| Crystal | System | Functional | Remark | Elastic stiffness C11 [GPa] | Elastic stiffness C12 [GPa] | Elastic stiffness C13 [GPa] | Elastic stiffness C33 [GPa] | Elastic stiffness C44 [GPa] |
|---|---|---|---|---|---|---|---|---|
| (Li, In)-codoped w-ZnO with Li on 25% and In on 25% of cation sites | zero pressure, one Zn24Li12In12O48 SQS, single-domain state | r²SCAN+rVV10 | not checked against measurements | 145 | 89 | 81 | 99 | 36 |